{"compound": "In2MnZnF6", "space_group": "Fm-3m", "system": "-3% uniaxial strain along [110]", "method": "PBEsol", "calculated density [g/cm³]": 5.396, "mean nearest-neighbour (NN) spacing [Å]": 2.212, "shortest Zn–neighbor distance in the first coordination shell [Å]": 2.035, "longest Zn–neighbour distance in the first coordination sphere [Å]": 2.069, "strain averaged over the two transverse directions [%]": 1.151}
{"compound": "PdCo3GeSi3", "space_group": "R3", "system": "at 10 GPa", "method": "WC", "calculated energy gap [eV]": 0.00}